Calculations on the Al_In-H complex near the amorphous Al2O3/bixbyite In2O3(001) interface (located in bixbyite-type In2O3 at a distance of 6.6 Å from interface 1) with DFT-r2SCAN (remark: one site in one model; not checked against measurements) yield a binding energy (positive if bound) relative to interstitial H 7.3 Å into the bixbyite In2O3 (Fermi level at the VBM of bixbyite In2O3) of -0.14 eV, a binding energy (positive if bound) relative to interstitial H 7.3 Å into the bixbyite In2O3 (Fermi level at mid-gap of bixbyite In2O3) of 0.18 eV and a binding energy (positive if bound) relative to interstitial H 7.3 Å into the bixbyite In2O3 (Fermi level at the CBM of bixbyite In2O3) of 0.18 eV.